monoclinic Bi2Sb2SSeTe4 in Cm, no. 8, uniaxially strained by +2% along [001], zero transverse strain by DD-r²SCANH => theoretical smallest direct gap 0.690 eV